Calculated properties

Compound  Space group  System  Theory  Remark  Result
BaAg2SnS2Se2  C2, monoclinic  (001)-plane biaxial strain: +2%  HSE06  -  minimum optical phonon frequency ω_min at the Γ point (imaginary modes negative) 32.14 cm⁻¹
BeCdHgS3  P3m1, trigonal  -  PET-OMat-S (machine-learned potential)  without LO-TO splitting  top zone-centre optical mode 594 cm⁻¹
Ba2AlNbO6  Fm-3m  -  OFR2  -  heat of formation -3.10 eV/atom
LaZn  Imma, orthorhombic  -  r²SCAN  -  total EPC strength λ 0.962; 300 K electron mean free path 2.856 nm